DFT results

[GGA-PBEsol] KHCl2 (space group I4/mcm): modulus of rigidity (Hill average) = 8.71 GPa, modulus of elasticity (Hill average) = 22.11 GPa, elastic stiffness constant C11 = 31.10 GPa, elastic stiffness constant C12 = 15.73 GPa, elastic stiffness constant C13 = 8.21 GPa
[HSE06 hybrid DFT] NaAuSe2 (space group C2/m): DOS within ~0.2 eV of EF = 0.090 states/eV per atom